When Ge2 N4 Si1 (Pm, monoclinic) is calculated with PBE0, the theoretical energy band gap is 5.21 eV.

We ran r2SCAN meta-GGA on an In substitutional on Pt (In_Pt) in Cd1 F6 Pt1 (R3̄, rhombohedral) (1 of 4 replaced) (remark: doubtful: it includes the strain energy of another functional's geometry) and found that its substitution energy E_sub is -3.26 eV.